Computed values

DFT (r2SCAN) predicts that a two-dimensional structure of SnSe<sub>2</sub> (+1.5% biaxial strain in its plane) has a harmonic average of the effective mass of holes over crystal directions of 0.378 m_0, an E(ε) − E(0) of 4.839 meV per atom and an avg. in-plane σ<sub>2D</sub> (tension > 0) of 1.198 N/m.
DFT-PBE predicts that ScPb2NbO6 in Amm2 (-1.5% biaxial strain in the (100) plane) has a harmonic average of the effective mass of holes over crystal directions of 0.629 m_0, an E(ε) − E(0) of 3.328 meV per atom and a half-trace of the in-plane stress tensor (compression negative) of -2.326 GPa.
DFT-PBE gives Cu<sub>3</sub>TaAs<sub>2</sub>I<sub>2</sub> in No. 35 a harmonic average of the effective mass of holes over crystal directions of 0.508 m_0.
DFT (r2SCAN) gives CdSiCS in No. 156 a harmonic average of the effective mass of holes over crystal directions of 0.479 m_0.
DFT-PBE gives Pb2TiSnO6 in Pmm2 (+1% biaxial strain in the (010) plane) a harmonic average of the effective mass of holes over crystal directions of 0.623 m_0, an E(ε) − E(0) of 1.101 meV per atom and a half-trace of the in-plane stress tensor (compression negative) of 1.509 GPa.
DFT (r2SCAN) gives ordered Mg<sub>0.5</sub>Zn<sub>0.5</sub>O in No. 8 (+1.5% uniaxial strain along [001]) a harmonic average of the effective mass of holes over crystal directions of 0.979 m_0.
PBEsol+D3(BJ) gives perovskite cesium cadmium fluoride (+3.6% uniaxial strain along [001]) (remark: doubtful) a harmonic average of the effective mass of holes over crystal directions of 0.992 m_0.
GLLB-SC gives h-BN (+1% uniaxial strain along [0001]) (remark: doubtful) a harmonic average of the effective mass of holes over crystal directions of 1.260 m_0.